| compound | space group | system | theory | remark | result |
|---|---|---|---|---|---|
| rhombohedral InRhF6 | R-3, no. 148 | - | WC | - | theoretical smallest direct gap 1.458 eV |
| zinc-blende cobalt mononitride | - | pressure: 9 GPa | rSCAN | - | volume 9 Å³/atom |
| tetragonal AgHg2GaS4 | I-42m, no. 121 | +1% isotropic strain within the (001) plane | r2SCAN | - | theoretical band gap 0.5 eV |
| tetragonal FePt2In | P4/mmm, no. 123 | - | WC | not the ground state | density of states within about 0.2 eV of the Fermi level 0.712 states/eV per atom; mean Fermi velocity 3.934 10⁵ m/s; spin polarisation near the Fermi level -59.03 %; largest spin moment on one atom 3.035 μB |
| cubic VCo3S4 | P-43m, no. 215 | - | PBEsol | - | lowest optical phonon at the zone centre (negative if imaginary) 116.8 cm⁻¹ |
| rhombohedral Rb2K2BeAs2 | R-3m, no. 166 | - | HSE06 | - | theoretical band gap 1.4 eV |
| hexagonal LaSeF (lanthanum fluoride selenide) | P-6m2, no. 187 | - | r2SCAN | - | bulk modulus 86 GPa |
| KAg3ZrSe4 | P-43m | -0.8% uniaxial strain along [110] | HSE06 | - | density 4.612 g/cm³; mean distance to the nearest neighbour 2.662 Å; shortest distance from Se to its first shell of neighbours 2.527 Å; longest distance from Se to its first shell of neighbours 3.125 Å; mean transverse strain 0.344 % |
| cubic CaAgAl4 | F-43m, no. 216 | - | PBEsol | - | lowest optical phonon at the zone centre (negative if imaginary) -41.83 cm⁻¹ |
| tetragonal Ca2GeSiN4 | I-4, no. 82 | - | PBEsol | - | static dielectric constant 15 |
| triclinic PdSe2Br6 | P-1, no. 2 | pressure: 4 GPa | HSE06+D3 | - | lowest optical phonon at the zone centre (negative if imaginary) 48.35 cm⁻¹ |
| cubic Nb6NiGa | Pm-3, no. 200 | - | SOGGA | - | formation energy -0.1 eV/atom |